Simulation summary

Calculations on 2H-WS2 (space group P63/mmc) doped with 2.3×10²¹ cm⁻³ fluorine occupying 6.25% of the sulfur sites (bulk layered crystal, periodic neutral dopants, undoped r2SCAN+rVV10 lattice, site symmetry m, no SOC) with r2SCAN on r2SCAN+rVV10 geometries (remark: not checked against measurements; another form is close in energy, and other methods may prefer it) yield a F contribution to the conduction band minimum of 2.3 % and a minority-spin CBM minus majority-spin CBM of -0.043 eV.